A zirconium atom occupying a tantalum lattice site in tantalum tungsten silicide TaWSi₄ (#12) (1 in every 6 substituted) was studied in PET-OMAD-S (machine-learned potential), where its substitution energy equals 0.27 eV. Within PBE+D3(BJ), a phosphorus atom occupying a tellurium lattice site in NbReS₃Te (#156) (1 in every 4 substituted) (remark: doubtful: the average over energy may be far from the value at the Fermi level itself, and can even change the other way) is found to have a density of states within about 0.4 eV of the Fermi level of 0.537 states/eV per atom. The (110) face of strontium calcium osmium hydride SrCaOsH₆ (#216) (film thickness 5.2 Å) was studied in r²SCAN, where its surface energy equals 0.74 J/m2. Within GGA-PBEsol, a neutral vacant titanium site in cesium titanium fluoride CsTiF₃ (#221) (40 atoms per supercell) is found to have a mean outward shift of the defect site's first shell of neighbours of 0.217 Å and a largest shift of a host atom of 0.217 Å. Within GGA-PBEsol, a gallium atom occupying a mercury lattice site in potarite (PdHg) (#123) (1 in every 16 substituted) is found to have a substitution energy of -0.58 eV. Within GGA-PBE, Li2AgP (P63/mmc) is found to have a density of states within about 0.4 eV of the Fermi level of 0.074 states/eV per atom. A neutral vacant nitrogen site (site 2 of 4) in ordered Ge₁.₅Si₁.₅N₄ (#44) (28 atoms per supercell) was studied in r²SCAN, where its calculated widest gap near the Fermi level equals 1.508 eV and its calculated gap between filled and empty levels equals 0.000 eV. Within GGA-PBE, ordered Sn₀.₂₅Si₀.₂₅Ge₀.₅ (#156) is found to have a density of states within about 0.2 eV of the Fermi level of 0.049 states/eV per atom. Within GGA-PBE, rocksalt lithium fluoride is found to have a mean electronic relative permittivity of 2.049, a long-wavelength refractive index (mean over directions) of 1.431 and a birefringence (extraordinary less ordinary index) of 0.000. Measurements on LiF (Fm-3m) find an electronic permittivity of 1.96 and a refractive index of 1.392 (single crystal, visible). A neutral Cl vacancy in Li3OCl (Pm-3m) (40-atom cell, from the pure elements) was studied in MACE-MPA-0 (machine-learned potential), where its formation energy equals 3.71 eV. an In₂NP(112̄0) slab (#156) (film thickness 3.8 Å) was studied in GGA-PBEsol, where its calculated smallest direct gap equals 1.715 eV. Within GGA-PBEsol, C substituting for N (site 4 of 4) in Ge2SiN4 (R3m) (12.5% C) (remark: doubtful) is found to have a net spin moment of the cell of 0.274 μB and a largest spin moment on one atom of 0.082 μB.